PBE+D3(BJ) predicts that trigonal HfZrSn2S8 (P3m1, trigonal) (biaxially strained by +1.6% in the (0001) plane) has a hole mass (harmonic mean over directions) of 0.772 m_e. PBE+D3(BJ) gives orthorhombic InCu3O2 (Pmma, orthorhombic) a density of states within about 0.4 eV of the Fermi level of 0.165 states/eV per atom. PBE+U predicts that orthorhombic GdPtCu5 (Pnma, orthorhombic) has a largest spin moment on one atom of 6.910 μB. DFT-PBEsol predicts that tetragonal PbTiO3 (P4mm) (+1.6% uniaxial strain along [110]) has a hole mass (harmonic mean over directions) of 0.472 m_e, an energy relative to the unstrained cell of 1.798 meV/atom and a uniaxial stress, positive in tension of 2.853 GPa.